{"formula": "Si dangling bond with three Si back-bonds in the near-interface region of Si(001) covered by Al2O3", "case": "0.9 Å into the Si from interface 1, the upper (001) face of Si against Al2O3, total charge 0, reaction: Si-H + HF → Si-F + H2", "xc": "r2SCAN", "remark": "one path at one site in one model; the bonds that change differ from those named; not checked against measurements", "relative energy of the initial configuration (zero: neutral passivated defect alone + gaseous HF) [eV]": -0.34, "energy of the activated complex (ref. charge-neutral passivated site alone and free HF) [eV]": 1.46, "E_final − [E(isolated neutral passivated site) + E(HF, gas)] [eV]": -0.38, "ΔE of reaction, isolated reactants to isolated products [eV]": -0.91}
{"formula": "hydrogen-passivated Si0.5Ge0.5(100)-(2×1) surface with a single H on every dimer atom", "case": "reaction SiH4 → SiH3* + H* (opening one of the surface's Si-Ge bonds), 1.22 nm² cell, gas at 10 Pa", "xc": "transition-state theory on rev-vdW-DF2//r2SCAN+rVV10", "remark": "this method missed its lab check on sticking probabilities; one random arrangement of the alloy; with estimated vibrations", "log10 of the net rate per site in s⁻¹ at 150 °C, for this reaction in the absence of competing ones": -18.4, "log10 of the net rate per site in s⁻¹ at 250 °C, for this reaction in the absence of competing ones": -14.3, "log10 of the net rate per site in s⁻¹ at 350 °C, for this reaction in the absence of competing ones": -11.6, "log10 of the net rate per site in s⁻¹ at 450 °C, for this reaction in the absence of competing ones": -10.0}